Computed values

r²SCAN+SOC gives YbPdAu4 [F-43m] (remark: doubtful) a density of states N(E) averaged over approximately EF ± 0.2 eV of 2.484 states/eV per atom.

OFR2 gives YCl (yttrium monochloride) [#166] (remark: doubtful: a missing or small moment may come from starting with too little spin, or none) a density of states N(E) averaged over approximately EF ± 0.2 eV of 1.787 states/eV per atom and a mean Fermi speed of 0.811 10⁵ m/s.

LDA predicts that TaAgCo2 [#123] (remark: doubtful: the average over energy may be far from the value at the Fermi level itself, and can even change the other way) has a density of states N(E) averaged over approximately EF ± 0.2 eV of 0.472 states/eV per atom.

HSE06 gives VRuIr6 [#123] a density of states N(E) averaged over approximately EF ± 0.2 eV of 0.631 states/eV per atom.

HSE06 gives PtNi5 [#65] (using the CoNi5 cell parameters) a density of states N(E) averaged over approximately EF ± 0.2 eV of 0.336 states/eV per atom, a spin polarization P close to the Fermi level of -41.59 % and a largest on-site spin moment of 1.087 μB.

BEEF-vdW predicts that D022 tantalum trialuminide [#139] (+2% biaxial strain in (001), no Poisson relaxation) has a density of states N(E) averaged over approximately EF ± 0.2 eV of 0.183 states/eV per atom, a mean Fermi speed of 3.096 10⁵ m/s, an elastic strain energy of 13.02 meV/atom and an average in-plane stress (tensile positive) of 6.296 GPa.

r2SCAN predicts that LaTaNbAu2 [#119] has a density of states N(E) averaged over approximately EF ± 0.2 eV of 1.191 states/eV per atom.

SCAN+rVV10 predicts that Pt5Au [Cmmm] has a density of states N(E) averaged over approximately EF ± 0.2 eV of 1.241 states/eV per atom.

SCAN predicts that LaNi [#166] has a density of states N(E) averaged over approximately EF ± 0.2 eV of 1.146 states/eV per atom and a mean Fermi speed of 2.621 10⁵ m/s.

PBEsol predicts that YAu2Si2 [I4/mmm] (+2.25% shear strain between [110] and [001]) has a density of states N(E) averaged over approximately EF ± 0.2 eV of 0.236 states/eV per atom, an elastic strain energy of 1.868 meV/atom and a shearing stress of 1.478 GPa.

HSE06 gives ZrTa7 [P4/mmm] a density of states N(E) averaged over approximately EF ± 0.2 eV of 1.201 states/eV per atom.

PBEsol gives La3LuS4 [Cmmm] a density of states N(E) averaged over approximately EF ± 0.2 eV of 0.493 states/eV per atom, an isotropic shear modulus μ (Hill approximation) of 43.60 GPa, a Hill-averaged Young's modulus of 113.2 GPa, a Voigt-Reuss-Hill Poisson ratio ν_VRH of 0.298, a polycrystalline longitudinal elastic wave velocity vl of 4.832 km s⁻¹ and a transverse wave speed cT in a polycrystalline solid of 2.591 km s⁻¹.

N12 predicts that CaCu4Zn2 [#139] has a density of states N(E) averaged over approximately EF ± 0.2 eV of 0.356 states/eV per atom.

OFR2 gives CdGeBi2 [#122] (using the CdPbBi2 cell parameters) a density of states N(E) averaged over approximately EF ± 0.2 eV of 0.159 states/eV per atom.

HSE06 predicts that La2Ir2Ni [#71] has a density of states N(E) averaged over approximately EF ± 0.2 eV of 0.369 states/eV per atom, an isotropic shear modulus μ (Hill approximation) of 26.23 GPa, a Hill-averaged Young's modulus of 73.30 GPa, a Voigt-Reuss-Hill Poisson ratio ν_VRH of 0.397, a polycrystalline longitudinal elastic wave velocity vl of 3.656 km s⁻¹ and a transverse wave speed cT in a polycrystalline solid of 1.511 km s⁻¹.

r2SCAN gives Zr4Ag [#139] a density of states N(E) averaged over approximately EF ± 0.2 eV of 0.889 states/eV per atom, a direction-averaged Drude plasma frequency of 3.293 eV, a Drude plasma frequency for light polarized in the basal plane of 3.470 eV, a c-axis unscreened plasma energy of 2.908 eV, a bulk resistivity × MFP, directional mean of 17.83 10⁻¹⁶ Ω m² and an in-plane ρ0 × λ (⊥ c) of 15.76 10⁻¹⁶ Ω m².